Calculated properties

Formula	Space group	Functional	Mean Bader charge on lanthanum atoms [e]	Mean Bader charge on silicon atoms [e]	Mean Bader charge on antimony atoms [e]
orthorhombic La6SbSi2	Immm, no. 71	r2SCAN	0.84	-1.57	-1.90